Computed values

## Mn5FeC2 (Pmn2_1), under 6 GPa
SevenNet-l3i5 (machine-learned potential) results
volume: 9 A^3/atom

## CClN (I4mm), at 1.5 GPa
PBEsol+D3(BJ) results
hole effective mass (harmonic mean over directions): 1.245 m₀
C11: 17.65 GPa
C12: 22.87 GPa
C13: 6.47 GPa
C33: 109.4 GPa

## ZrCoPtAl (F-43m), using the TiCoPtAl cell parameters
BLYP results
mean density of states in a window of roughly ±0.2 eV centred on EF: 0.846 states/eV per atom
⟨vF⟩: 2.888 10⁵ m/s
degree of spin polarisation around EF: -21.65 %
largest on-site spin moment: 0.956 Bohr magnetons

## RbKAgP (P2_1/m)
TPSSh results
computed smallest valence-to-conduction band gap at the same k-point: 1.817 eV

## Cd2HfTiO6 (R3), +3% uniaxial strain along [0001]
HSE06 results
computed bandgap: 4.5 eV

## MgCu2-type YNi2
PBEsol+DMFT results
largest paramagnetic-state d-shell local moment at long times: 0.049 Bohr magnetons
instantaneous d-shell moment (maximum over sites): 1.021 Bohr magnetons
quasiparticle mass enhancement factor m*/mb: 1.235

## CuGaCl4 (I-4)
WC results
Hill-averaged shear modulus GH: 7.09 GPa
Young's modulus (Voigt–Reuss–Hill average): 17.11 GPa
C11: 14.05 GPa
C12: 3.13 GPa
C13: 10.20 GPa

## BaHfTa2O8 (P-3m1)
optPBE-vdW results
formation energy: -3.3 eV atom⁻¹